Calculated properties

| Formula | Space group | System | Functional | Remark | As self-force constant (same in all directions) [eV/Å²] |
|---|---|---|---|---|---|
| C | Fd-3m | As on C's site, charge +1 | GGA-PBEsol | from a small supercell, whose images affect the defect strongly | 54.7 |